{"formula": "SiGeO₄", "sg": "Cmmm, no. 65", "case": "(010)-oriented surface, d_slab = 6.2 Å", "xc": "PBE", "VBM depth below vacuum [eV]": 7.96}
{"formula": "LiB2C4", "sg": "Cmmm", "case": "neutral Li vacancy, 28-atom cell", "xc": "PBE", "DOS within ~0.4 eV of EF [states/eV per atom]": 0.223}
{"formula": "MgZnTe₂", "sg": "P3m1, no. 156", "xc": "r²SCAN", "calculated band gap [eV]": 1.83}
{"formula": "CrReO₄", "sg": "P4̄3m, no. 215", "xc": "r²SCAN", "ΔEf [eV/atom]": -1.54}
{"formula": "SnGeSi3", "sg": "R3m", "case": "In substituting for Sn (site 2 of 2), 1 in 6", "xc": "LDA", "remark": "doubtful: it includes the strain energy of another functional's geometry", "energy of substitution [eV]": 0.54}
{"formula": "SiGe", "sg": "R3̄m, no. 166", "case": "neutral Si antisite on the Ge site, 64-site supercell", "xc": "GFN1-xTB (tight binding)", "calculated E_gap (HOMO-LUMO) [eV]": 0.120}
{"formula": "beta-ZrNCl", "case": "ultrathin sheet, number of layers: 1", "xc": "LDA", "cleaving energy [J/m^2]": 0.16}
{"formula": "In₂Sc₃N₅", "sg": "C2/m, no. 12", "xc": "PET-MAD-S 1.6 (machine-learned potential)", "K0 [GPa]": 191}
{"formula": "W2MoS4Se2", "case": "Sb substituting for Se (next to 2 Mo and 1 W) in a sheet, 1 in 6", "xc": "LDA", "remark": "doubtful", "vacuum work function [eV]": 5.94}
{"formula": "wurtzite SnC", "case": "(112̄0)-oriented surface, H-capped slab of thickness 3.5 Å", "xc": "PET-OMat-S (machine-learned potential)", "surface formation energy with respect to the bulk and H₂ molecules [J/m^2]": -0.304}
{"formula": "TiWSi₄", "sg": "F222, no. 22", "case": "neutral missing W atom, 36-site supercell", "xc": "LAK", "DOS within ~0.4 eV of EF [states/eV per atom]": 0.302}
{"formula": "ZrTa", "sg": "Cmmm", "case": "(010) surface, 11.9 Å film", "xc": "PBEsol", "surface energy per unit area [J/m^2]": 1.80}
{"formula": "HfWO₅", "sg": "Pmma, no. 51", "case": "neutral Hf antisite on the W site, 28 atoms per supercell, pure elements as reference", "xc": "PBE", "remark": "doubtful: it includes the strain energy of another functional's geometry", "defect formation enthalpy ΔHf [eV]": 0.26}
{"formula": "GeSi₃C₄", "sg": "P3m1, no. 156", "case": "neutral missing Ge atom, 32-site supercell", "xc": "PBE+D3", "remark": "doubtful: the moment doesn't fit the electron count, so bands are partly filled on this k-mesh", "net spin magnetisation per cell [Bohr magnetons]": 0.582, "largest single-site spin moment (m_max) [Bohr magnetons]": 0.408}
{"formula": "MnFePtNi₉", "sg": "Amm2, no. 38", "xc": "PBE", "remark": "doubtful: it includes the strain energy of another functional's geometry", "enthalpy of mixing ΔH_mix from the Cmmm end members Mn₂PtNi₉ and Fe₂PtNi₉ [meV atom⁻¹]": -0.671}
{"formula": "ε-HfH₂", "xc": "r²SCAN", "DOS within ~0.2 eV of EF [states/eV per atom]": 0.154}